hybrid DFT (HSE06) predicts that the (100) surface of Hg3Zn2Te5 in C2 (10.0 Å film) has a mean distance to the nearest neighbour of 2.615 Å, a distance between the film's outermost nuclei of 10.08 Å and a shortest distance between two atoms of 2.454 Å.
DFT (r2SCAN) predicts that the (100) CoCu3Ti4 surface in #107 (t_film = 6.4 Å) has a mean distance to the nearest neighbour of 2.447 Å, a distance between the film's outermost nuclei of 4.335 Å and a shortest distance between two atoms of 2.280 Å.
DFT (r2SCAN) gives the (010) surface of NaMn3O6 in C2/m (8.4 Å film) a mean distance to the nearest neighbour of 1.923 Å, a distance between the film's outermost nuclei of 6.991 Å and a shortest distance between two atoms of 1.823 Å.
DFT (PBEsol) predicts that a (110)-oriented slab of Ir2Ti3W (thickness ≈ 9 Å, indexed as {110} in the underlying cubic cell, Ni substituted for the outermost Ir) has a mean distance to the nearest neighbour of 2.532 Å, a height between the outermost atoms of 6.488 Å and a distance from a replaced site to the nearest atom of the rest of the film of 2.380 Å.
hybrid DFT (HSE06) predicts that the (100) surface of Cs2CaCl2I2 in I4/mmm (8.1 Å film) has a mean distance to the nearest neighbour of 3.121 Å, a distance between the film's outermost nuclei of 5.689 Å and a shortest distance between two atoms of 2.671 Å.
DFT (PBEsol) gives the (100) surface of PrRu2P2 in I4/mmm (6.0 Å film) a mean distance to the nearest neighbour of 2.432 Å, a distance between the film's outermost nuclei of 4.393 Å and a shortest distance between two atoms of 2.249 Å.
DFT (PBEsol) predicts that a (010)-oriented slab of CuTeY2 (~11 Å thick, indexed on the ordered crystal's axes, outermost Te replaced by S) has a mean distance to the nearest neighbour of 2.718 Å, a height between the outermost atoms of 8.095 Å and a distance from a replaced site to the nearest atom of the rest of the film of 2.716 Å.
DFT (r2SCAN) gives the (010) BaCd2Cs2Te4 surface in #12 (t_film = 4.7 Å) a mean distance to the nearest neighbour of 3.025 Å, a distance between the film's outermost nuclei of 4.999 Å and a shortest distance between two atoms of 2.684 Å.
DFT (r2SCAN) gives the (100) ordered PdSe0.5S1.5 surface in #4 (t_film = 11.5 Å) a mean distance to the nearest neighbour of 2.209 Å, a distance between the film's outermost nuclei of 10.36 Å and a shortest distance between two atoms of 2.066 Å.
rVV10 predicts that a 2D sheet of At3Sb in #148 (layer count 1) has a mean distance to the nearest neighbour of 3.164 Å, a height between the outermost atoms of 3.756 Å and a lattice constant a of 7.627 Å.
DFT (PBEsol) predicts that a (11-20)-oriented slab of barium hexafluoronickelate(IV) (BaNiF6) (thickness ~11 Å, Br replacing the outermost F atoms) has a mean distance to the nearest neighbour of 2.017 Å, a height between the outermost atoms of 12.15 Å and a distance from a replaced site to the nearest atom of the rest of the film of 2.778 Å.
DFT (r2SCAN) predicts that the (100) surface of Ta5Au in Cmmm (6.9 Å film) has a mean distance to the nearest neighbour of 2.743 Å, a distance between the film's outermost nuclei of 5.620 Å and a shortest distance between two atoms of 2.710 Å.
hybrid DFT (HSE06) predicts that the (010) O5Sc2Sr2 surface in #12 (t_film = 8.2 Å) has a mean distance to the nearest neighbour of 2.075 Å, a distance between the film's outermost nuclei of 6.178 Å and a shortest distance between two atoms of 1.900 Å.
hybrid DFT (HSE06) gives the (010) Ba2PSbSn surface in #11 (t_film = 4.6 Å) a mean distance to the nearest neighbour of 2.781 Å, a distance between the film's outermost nuclei of 3.155 Å and a shortest distance between two atoms of 2.452 Å.
DFT (r2SCAN) predicts that the (101) RhTa surface in #123 (t_film = 9.1 Å) has a mean distance to the nearest neighbour of 2.668 Å.
DFT (r2SCAN) predicts that the (110) Ir2Ni surface in #139 (t_film = 9.5 Å) has a mean distance to the nearest neighbour of 2.533 Å, a distance between the film's outermost nuclei of 7.465 Å and a shortest distance between two atoms of 2.514 Å.